phosphorus, isolated sheet, ε_biax = -1.6% in plane
functional: revPBE
electron affinity: 4.13 eV

arsenic triiodide, isolated sheet, ε_biax = +2% in plane
functional: r²SCAN
electron affinity: 4.15 eV

InTe, sheet, +0.5% uniaxial strain in its plane, at right angles to a shortest lattice vector
functional: HSE06@PBE
electron affinity: 3.88 eV

ScSbSeTe2, isolated sheet, -1% uniaxial strain along the shortest lattice vector
functional: LDA
remark: doubtful
electron affinity: 5.24 eV

zirconium disulfide, isolated sheet, +2.4% in-plane uniaxial strain perpendicular to the shortest lattice vector
functional: HSE06@PBE
electron affinity: 4.80 eV

WSe2, sheet
functional: PBEsol
electron affinity: 3.46 eV

P2Te2S, isolated sheet
functional: HSE06
electron affinity: 3.71 eV

WMoO6, sheet, +0.75% biaxial strain in its plane
functional: PBEsol
remark: doubtful
electron affinity: 6.95 eV

Bi3SbTe6, isolated sheet, ε_biax = +2.4% in plane
functional: PBE
electron affinity: 4.65 eV

hafnium diselenide, isolated sheet
functional: PBEsol
electron affinity: 5.56 eV

Al2TeSe, isolated sheet, keeping the Ga2TeSe lattice
functional: HSE06
remark: doubtful
electron affinity: 3.44 eV

MoWS4, isolated sheet, keeping the WMoSe4 lattice
functional: LAK
electron affinity: 4.68 eV

BiSbI6, sheet
functional: WC
electron affinity: 3.90 eV

MoWSe4, isolated sheet
functional: PBEsol
electron affinity: 3.70 eV

GeSb2Se2Te2, isolated sheet, +1% in-plane uniaxial strain perpendicular to the shortest lattice vector
functional: rVV10
remark: doubtful
electron affinity: 4.24 eV

molybdenum disulfide, isolated sheet, keeping the MoSe2 lattice
functional: LDA
electron affinity: 4.84 eV